Computed values

Within DFT-PBE, a sheet of Bi5SbS9 is found to have a reciprocal of the direction-averaged inverse hole effective mass of 2.556 mₑ.
hexagonal La2O2S (P-3m1) was studied in PW91, where its reciprocal of the direction-averaged inverse hole effective mass equals 1.603 mₑ.